Simulation summary

bare monoclinic ZrO2(-111), etch step CF3I(g) → CF3 (on 1 O and 1 Zr) + I (on 2 Zr) (CF3I breaking its C-I bond), 1.33 nm² cell by r2SCAN+rVV10 => scissile I–C bond length in the transition structure 2.67 Å, TS imaginary frequency (lower bound) 295 cm-1
bare amorphous InGaZnO4, etch step CF3I(g) → CF3 (on 1 O) + I (on 2 Zn) (CF3I breaking its C-I bond), 1.16 nm² cell by r2SCAN+rVV10 (remark: one patch of a glass that a learned potential made) => scissile I–C bond length in the transition structure 2.91 Å